First-principles data

Calculations on the A step (close-packed, with a square microfacet) on the (111) surface of Cu (space group Fm-3m) (unreconstructed, one layer high) with r2SCAN+rVV10 on rescaled PBEsol geometries (remark: not checked against measurements; not resolved from the numerical error) yield a step-step interaction coefficient A (energy per unit length A/w², terrace width w) of -38 meV Å.
With LDA on rescaled PBEsol geometries, we obtain for the type-B close-packed step edge with a triangular microfacet on the N-terminated (111) face of titanium mononitride (space group Fm-3m, #225) (single-layer height, without reconstruction) (remark: not checked against measurements; may include a rearrangement that the flat terrace's cell can't make; the unreconstructed terrace may be unstable against steps; fitted to a few narrow terraces) a step-step interaction coefficient A (energy per unit length A/w², terrace width w) of 4137 meV Å.
Calculations on the [1-10] step on the (110) surface of tantalum metal (space group Im-3m, #229) (single-layer height, without reconstruction) with LDA on rescaled PBEsol geometries (remark: not checked against measurements; not resolved from the numerical error) yield a step-step interaction coefficient A (energy per unit length A/w², terrace width w) of 10 meV Å.